compound & symmetry & case & theory & remark & result \\
\hline
α-Si3N4 & P31c & Ti on Si's site, on the 6c site with 4 N neighbours at a mean 1.74 Å & r²SCAN with HSE06 band edges & may be too deep; this method missed its lab check on levels & no-phonon line energy for hole trapping by the defect in charge state -1 4.18 eV; Franck–Condon relaxation energy on hole trapping by the -1 charge state 0.73 eV; average phonon energy for hole capture in charge state -1 106 meV; lower bound on the electron–phonon coupling strength (Huang–Rhys S) for hole capture at defect charge -1 6.9; classical nonradiative hole-trapping barrier (defect charge -1 before capture) 4.11 eV; PL FWHM (300 K, hole capture, initial charge -1) 0.66 eV \\
wurtzite AlN & - & Al-site Ru & r²SCAN with HSE06 band edges & - & no-phonon line energy for hole trapping by the defect in charge state 0 2.93 eV; Franck–Condon relaxation energy on hole trapping by the 0 charge state 0.71 eV; average phonon energy for hole capture in charge state 0 79 meV; lower bound on the electron–phonon coupling strength (Huang–Rhys S) for hole capture at defect charge 0 9.1; classical nonradiative hole-trapping barrier (defect charge 0 before capture) 1.72 eV; PL FWHM (300 K, hole capture, initial charge 0) 0.59 eV \\
B-Ta2O5 & - & Ta-site Mo & DD-RSH-CAM & - & no-phonon line energy for hole trapping by the defect in charge state 0 3.25 eV; Franck–Condon relaxation energy on hole trapping by the 0 charge state 1.15 eV; average phonon energy for hole capture in charge state 0 86 meV; lower bound on the electron–phonon coupling strength (Huang–Rhys S) for hole capture at defect charge 0 13.4; classical nonradiative hole-trapping barrier (defect charge 0 before capture) 0.96 eV; luminescence peak if a centre of charge 0 captures a hole radiatively 2.10 eV \\
Al3YN4 & Cm, #8 & Y-site Zn, alloy with an ordered atomic arrangement & r²SCAN with HSE06 band edges & this method missed its lab check on levels & ZPL of the conduction-band-to-defect transition (initial charge state 0) 2.32 eV; reorganisation energy λ for electron capture by a centre of charge 0 0.57 eV; average phonon energy for electron capture in charge state 0 68 meV; lower bound on the electron–phonon coupling strength (Huang–Rhys S) for electron capture at defect charge 0 8.4; classical nonradiative multiphonon (NMP) barrier for electron capture in charge state 0 1.35 eV; emission FWHM at 300 K for electron capture in charge state 0 0.50 eV \\
GeSi3 & P-4m2, #115 & Si-site Pd, chemically ordered alloy, 1c position with a first shell of 4 Si at a mean radius of 2.36 Å & DD-RSH-CAM & this method missed its lab check on levels & no-phonon line energy for hole trapping by the defect in charge state -1 0.67 eV; Franck–Condon relaxation energy on hole trapping by the -1 charge state 0.13 eV; average phonon energy for hole capture in charge state -1 31 meV; lower bound on the electron–phonon coupling strength (Huang–Rhys S) for hole capture at defect charge -1 4.3; classical nonradiative hole-trapping barrier (defect charge -1 before capture) 0.54 eV; luminescence peak if a centre of charge -1 captures a hole radiatively 0.54 eV \\
ZrHfO4 & P-1, #2 & O-site N, ordered alloy, Wyckoff position 2i with 1 Hf, 2 Zr and 1 O neighbors at an average distance of 2.20 Å & r²SCAN with HSE06 band edges & this method missed its lab check on levels & ZPL of the conduction-band-to-defect transition (initial charge state 0) 3.33 eV; reorganisation energy λ for electron capture by a centre of charge 0 1.17 eV; average phonon energy for electron capture in charge state 0 52 meV; lower bound on the electron–phonon coupling strength (Huang–Rhys S) for electron capture at defect charge 0 22.4; classical nonradiative multiphonon (NMP) barrier for electron capture in charge state 0 1.00 eV; emission FWHM at 300 K for electron capture in charge state 0 0.67 eV \\
sinoite (Si2ON2) & - & Si-site Sb & r²SCAN with HSE06 band edges + a polaron self-interaction correction & a charge may not be stable; this method missed its lab check on levels & ZPL of the conduction-band-to-defect transition (initial charge state 0) 3.05 eV; reorganisation energy λ for electron capture by a centre of charge 0 1.21 eV; average phonon energy for electron capture in charge state 0 79 meV; lower bound on the electron–phonon coupling strength (Huang–Rhys S) for electron capture at defect charge 0 15.4; classical nonradiative multiphonon (NMP) barrier for electron capture in charge state 0 0.70 eV; emission FWHM at 300 K for electron capture in charge state 0 0.76 eV \\
4H-SiC & - & Si-site K, 2a site, CN = 4 (C), d_avg = 1.88 Å & DD-RSH-CAM & - & no-phonon line energy for hole trapping by the defect in charge state -1 1.80 eV; Franck–Condon relaxation energy on hole trapping by the -1 charge state 0.22 eV; average phonon energy for hole capture in charge state -1 84 meV; lower bound on the electron–phonon coupling strength (Huang–Rhys S) for hole capture at defect charge -1 2.6; classical nonradiative hole-trapping barrier (defect charge -1 before capture) 2.87 eV; luminescence peak if a centre of charge -1 captures a hole radiatively 1.58 eV \\
wurtzite ZnO & P6_3mc, #186 & O-site C & DD-RSH-CAM & - & ZPL of the conduction-band-to-defect transition (initial charge state +4) 2.15 eV; reorganisation energy λ for electron capture by a centre of charge +4 1.20 eV; average phonon energy for electron capture in charge state +4 47 meV; lower bound on the electron–phonon coupling strength (Huang–Rhys S) for electron capture at defect charge +4 25.6; classical nonradiative multiphonon (NMP) barrier for electron capture in charge state +4 0.19 eV; PL band maximum ħω_max for radiative capture of a CBM electron in charge state +4 0.94 eV \\
2H-WSe2 & P6_3/mmc, #194 & W-site Ir & HSE06 & - & ZPL of the conduction-band-to-defect transition (initial charge state +1) 0.88 eV; reorganisation energy λ for electron capture by a centre of charge +1 0.09 eV; average phonon energy for electron capture in charge state +1 19 meV; lower bound on the electron–phonon coupling strength (Huang–Rhys S) for electron capture at defect charge +1 4.8; classical nonradiative multiphonon (NMP) barrier for electron capture in charge state +1 1.71 eV; PL band maximum ħω_max for radiative capture of a CBM electron in charge state +1 0.79 eV \\
rutile SnO2 & P42/mnm & interstitial Pt & HSE06 & a lower state may be missing; a charge may not be stable; this method missed its lab check on levels & no-phonon line energy for hole trapping by the defect in charge state +3 1.56 eV; Franck–Condon relaxation energy on hole trapping by the +3 charge state 1.68 eV; average phonon energy for hole capture in charge state +3 51 meV; lower bound on the electron–phonon coupling strength (Huang–Rhys S) for hole capture at defect charge +3 33.1; classical nonradiative hole-trapping barrier (defect charge +3 before capture) 0.00 eV \\
HfO2 & Pca2_1, #29 & interstitial Ni & r²SCAN with HSE06 band edges & a lower state may be missing & ZPL of the conduction-band-to-defect transition (initial charge state +2) 3.47 eV; reorganisation energy λ for electron capture by a centre of charge +2 1.65 eV; average phonon energy for electron capture in charge state +2 45 meV; lower bound on the electron–phonon coupling strength (Huang–Rhys S) for electron capture at defect charge +2 36.5; classical nonradiative multiphonon (NMP) barrier for electron capture in charge state +2 0.50 eV; emission FWHM at 300 K for electron capture in charge state +2 0.77 eV \\
orthorhombic Ta3N5 & - & Ta-site Mg, 8f Wyckoff site, 6 N neighbours, mean distance 2.09 Å & r²SCAN with HSE06 band edges & - & ZPL of the conduction-band-to-defect transition (initial charge state +1) 1.35 eV; reorganisation energy λ for electron capture by a centre of charge +1 0.67 eV; average phonon energy for electron capture in charge state +1 91 meV; classical nonradiative multiphonon (NMP) barrier for electron capture in charge state +1 0.18 eV; emission FWHM at 300 K for electron capture in charge state +1 0.60 eV \\
polar orthorhombic ZrO2 & - & Zr-site Pb & r²SCAN with HSE06 band edges & - & no-phonon line energy for hole trapping by the defect in charge state -2 2.82 eV; Franck–Condon relaxation energy on hole trapping by the -2 charge state 0.82 eV; average phonon energy for hole capture in charge state -2 62 meV; lower bound on the electron–phonon coupling strength (Huang–Rhys S) for hole capture at defect charge -2 13.1; classical nonradiative hole-trapping barrier (defect charge -2 before capture) 1.22 eV; PL FWHM (300 K, hole capture, initial charge -2) 0.58 eV \\
zinc-blende AlAs & - & Al-site Ti & HSE06 & this method missed its lab check on levels & ZPL of the conduction-band-to-defect transition (initial charge state +1) 1.44 eV; reorganisation energy λ for electron capture by a centre of charge +1 0.18 eV; average phonon energy for electron capture in charge state +1 38 meV; lower bound on the electron–phonon coupling strength (Huang–Rhys S) for electron capture at defect charge +1 4.8; classical nonradiative multiphonon (NMP) barrier for electron capture in charge state +1 2.15 eV; PL band maximum ħω_max for radiative capture of a CBM electron in charge state +1 1.26 eV \\
zinc-blende GeSi & - & Si-site Gd & DD-RSH-CAM & not converged with the cell's size; a charge may not be stable; this method missed its lab check on levels & ZPL of the conduction-band-to-defect transition (initial charge state 0) 0.62 eV; reorganisation energy λ for electron capture by a centre of charge 0 0.31 eV; average phonon energy for electron capture in charge state 0 17 meV; lower bound on the electron–phonon coupling strength (Huang–Rhys S) for electron capture at defect charge 0 17.6; classical nonradiative multiphonon (NMP) barrier for electron capture in charge state 0 0.08 eV; PL band maximum ħω_max for radiative capture of a CBM electron in charge state 0 0.31 eV \\